Ta2PSbS2 (space group Cm, No. 8) by DFT-PBE → calculated Eg 0.0 eV
Rb2KAuO (space group P4/mmm, No. 123) by PBE+D3 (remark: doubtful: the gap is so narrow that the bands may be crossed or inverted) → calculated Eg 0.1 eV